Computed values

wurtzite gallium mononitride (space group P6_3mc), defect pair of substitutional Al on the Ga site and substitutional F on the N site, charge +1, spin 1/2, about Cs symmetry, nucleus: Ga with 3 N at 1.94 Å, with the most spin
functional: HSE06
remark: this charge is never the stable one; the isotropic part lacks core polarization
⁶⁹Ga isotropic hyperfine coupling: 1499 MHz
⁶⁹Ga anisotropic hyperfine parameter b (A∥ = a + 2b): 79.5 MHz